Calculated properties

GaAlNAs [P3m1], at 9 GPa / r2SCAN+D3(BJ)-ATM (remark: doubtful) / c-axis resistivity–mean free path product 90.31 10⁻¹⁶ Ω m²